Calculated properties

## [La(SO<sub>4</sub>)(H<sub>2</sub>O)<sub>7</sub>]+ in water, capped square antiprismatic, singlet, ligand bound by 2 sulfuryl O; ligand, in any protonation state: sulfate
ωB97M-V/SMD//B3LYP-D4 with no outer waters results
La partial atomic charge (IAO): 1.67 e
net charge on the SO<sub>4</sub> ligand from IAO population analysis: -1.55 e
IAO group charge averaged over the water ligands: 0.13 e
intrinsic atomic orbital (IAO) charge of the most positive hydrogen: 0.427 e